When the neutral H interstitial in wurtzite boron nitride (36-atom supercell) is calculated with DFT-PBE, the maximum atomic displacement in the host lattice is 0.395 Å.